Calculated properties

| Compound | Symmetry | Case | Theory | Remark | Result |
|---|---|---|---|---|---|
| hexagonal LaPtSn | No. 187 | -1.2% biaxial strain in the (11-20) plane | PBEsol | without LO-TO splitting | top optical phonon 179 cm-1 |
| tetragonal InAsS₄ | No. 82 | - | PBE0 | - | computed smallest direct gap 4.103 eV |